Compound; Symmetry; Case; Method; Result
TaNbMo2S8; Pmm2; Bi substituting for Nb, 1 in 4; r2SCAN+D3(BJ); density of states within about 0.4 eV of the Fermi level 0.213 states/eV per atom
In2CuMnS4; I-42m; Zn substituting for In, 1 in 8; GGA-PBEsol; "density of states within about 0.4 eV of the Fermi level 0.299 states/eV per atom; spin polarisation near the Fermi level -68.75 %; net spin moment of the cell 17.47 μB; largest spin moment on one atom 3.784 μB"
TiSe2; C2/m; Ta substituting for Ti, 1 in 12; rVV10; density of states within about 0.4 eV of the Fermi level 0.421 states/eV per atom
Ni8Sb; No. 139; -; HSE; "density of states within about 0.4 eV of the Fermi level 0.378 states/eV per atom; spin polarisation near the Fermi level -29.47 %; largest spin moment on one atom 0.697 μB"